DFT results

Q: What does PBE+U give for monoclinic V2MgC4O12 in C2, No. 5?
A: The heat of formation is -2.13 eV atom⁻¹.

Q: What does PBE+U give for Ho4Gd8Fe2Hg3 in I4/mmm?
A: The heat of formation is -0.17 eV atom⁻¹.

Q: What does PBE+D3(BJ) give for trigonal WSSe in P3m1, No. 156?
A: The heat of formation is -0.74 eV atom⁻¹.

Task: estimate the PBEsol result for AuInSe2 in I4/mcm (remark: doubtful: it includes the strain energy of another functional's geometry).
Answer: heat of formation 0.04 eV atom⁻¹

Task: estimate the PW91 result for tetragonal GeSi5N8 in I-4, No. 82.
Answer: heat of formation -0.95 eV atom⁻¹

Q: What does PBE+D3(BJ) give for trigonal Ga4TeSe2S in P3m1, No. 156 (P3m1 configuration, 25% heteroatomic pairs)?
A: The heat of formation is -0.51 eV atom⁻¹.

Task: estimate the PBEsol result for Ga5AlN6 in R3.
Answer: heat of formation -0.73 eV atom⁻¹

Q: What does MACE-MPA-0 (machine-learned potential) give for 2H-InAgO2?
A: The heat of formation is -1.18 eV atom⁻¹.